DFT results

Crystal, Symmetry, Case, Method, Remark, Result
Fe3Ge, Pm-3n, -, PBEsol, -, formation energy per atom -0.13 eV per atom
Ba1 S1 Se1 Sr2 Te1, P1, 2/2 superlattice, HSE06, doubtful, conduction-band effective mass 0.40 m₀
Mg1 Pb2 S2 Se2 Sn1, Cm, 1/1 superlattice, PBEsol, -, formation energy per atom -0.69 eV per atom
CaTlSeBr, R3m, -, LDA, -, calculated bandgap 2.19 eV
C1 Hf1 N1 Zr1, P-3m1, 4/4 superlattice, PET-OMat-S (machine-learned potential), -, isotropic shear modulus μ (Hill approximation) 151.9 GPa; E_Hill 371.1 GPa; ν_VRH 0.221; longitudinal acoustic velocity (polycrystalline average) 6.547 km s⁻¹; polycrystalline shear wave velocity 3.917 km s⁻¹; Debye characteristic temperature from elastic data 557.6 K
Ag2 Hf1 Ti1, P4mm, 1/1 superlattice, r²SCAN, -, calculated density 9.975 g cm⁻³; mean nearest-neighbour distance 2.908 Å; lattice parameter a 3.010 Å; cell length c 8.123 Å; Ti–neighbour distance averaged over the 12 closest atoms 2.943 Å; Hf–neighbour distance averaged over the 12 closest atoms 2.989 Å
Ag1 Au4 Sr1, P-6m2, -, r²SCAN, -, formation energy per atom -0.45 eV per atom
Al1 Ni1 Pd1, P4/mbm, 1/1 superlattice, vdW-DF3-opt1, -, calculated bandgap 0.00 eV